Simulation summary

Calculations on Au [Fm-3m] (at 2 GPa) with DFT-PBEsol yield an electron-phonon coupling constant λ of 0.157 and an electrons' mean free path at 300 K of 38.25 nm. Experimentally, Au (Fm-3m) at ambient pressure has an electron–phonon coupling constant of 0.13 (femtosecond pump-probe reflectivity). Calculations on Rb [Fm3̄m] with DFT (r2SCAN) yield an electron-phonon coupling constant λ of 0.091 and an electrons' mean free path at 300 K of 59.12 nm. Calculations on bcc K (at 2 GPa) with DFT-PBEsol (remark: doubtful) yield an electron-phonon coupling constant λ of 0.041 and an electrons' mean free path at 300 K of 146.2 nm. In experiments on K (Im-3m) at ambient pressure, the electron–phonon coupling constant is 0.13 (recommended thermodynamic lambda). Calculations on B2 MgY [Pm-3m] with DFT (r2SCAN) yield an electron-phonon coupling constant λ of 0.387 and an electrons' mean free path at 300 K of 4.061 nm.